{"formula": "clean mixed-dimer InP(001)-2×4", "case": "reaction GeH4(g) → GeH3* + H* (dissociative adsorption; GeH3 goes to the In atom and H to the P atom) at the two atoms of one dimer (bare In and bare P), in-plane supercell area of 2.77 nm²", "xc": "r2SCAN+rVV10", "remark": "charges from the smooth valence density", "Bader charge of the reacting In atom at the transition state [e]": 0.44, "Bader charge of the reacting P atom at the transition state [e]": -0.76, "Bader charge of the reacting Ge atom at the transition state [e]": 0.82, "Bader charge of the reacting H atom at the transition state [e]": -0.09}
{"formula": "otherwise clean InN(10-10)", "case": "reaction C2H5* → H* + C2H4(g) (β-hydride elimination; the group's β H atom goes to a surface N atom that is three or more bonds from its site) at two bonded surface atoms (In-C2H5 and N-H), 1.61 nm² cell", "xc": "r2SCAN+rVV10", "Bader charge of the reacting In atom at the transition state [e]": 1.46, "Bader charge of the reacting N atom at the transition state [e]": -1.36, "Bader charge of the reacting H atom at the transition state [e]": 0.29}